{"formula": "CsErCdTe3", "sg": "Cmcm, #63", "case": "point defect Dy_{Cd}", "xc": "r²SCAN+rVV10 with HSE06 band edges", "remark": "further charges may be stable", "non-4f unpaired-electron count for net charge +1": 0.00, "non-4f unpaired-electron count for net charge 0": 1}
{"formula": "MgZn3S4", "sg": "P-43m, #215", "case": "point defect Vac_{Mg}", "xc": "HSE06 hybrid DFT", "remark": "further charges may be stable", "E(+4/+2) - E_VBM [eV]": 0.08, "E_CBM - E(+4/+2) [eV]": 3.49, "E(+2/0) - E_VBM [eV]": 0.90, "E_CBM - E(+2/0) [eV]": 2.67, "E(0/-2) - E_VBM [eV]": 1.32, "E_CBM - E(0/-2) [eV]": 2.25}